DFT results

Task: estimate the r2SCAN+rVV10//rev-vdW-DF2 result for the loss of one Br atom from adsorbed MoO₂Br₂ to the Mo(110) surface, leaving MoO₂Br* and Br*, at an oxygen precoverage of 10.7 atoms per nm² (1.12 nm² surface supercell) (remark: the same calculation in rev-vdW-DF2 missed its lab check on clean surfaces' barriers; the layer rearranges into a higher form than its reference, and a lower one may exist; the layer has a lower arrangement that the search missed; the barrier may be too high, as the path starts above the reactants' lowest state).
Answer: reverse activation barrier from the separately adsorbed products 1.23 eV

Q: What does rev-vdW-DF2 give for the splitting of adsorbed H₂ into 2 hydrogen adatoms on the (0001) surface of ruthenium precovered with 1.3 ethylcyclopentadienyl ligands per square nanometer (1.59 nm² surface supercell) (remark: this method missed its lab check on clean surfaces' barriers)?
A: The reverse activation barrier from the separately adsorbed products is 0.70 eV and the apparent activation barrier, referenced to the gas-phase reactant is -0.44 eV.

Q: What does RPBE//rev-vdW-DF2 give for the reaction HCl* → Cl* + H* on Si-terminated tetragonal MoSi2(112) precovered with 9.7 F per nm² (1.24 nm² cell) (remark: the surface itself rearranges; the layer rearranges into a higher form than its reference, and a lower one may exist; may include a further rebuilding of the surface)?
A: The reverse activation barrier from the separately adsorbed products is 1.20 eV.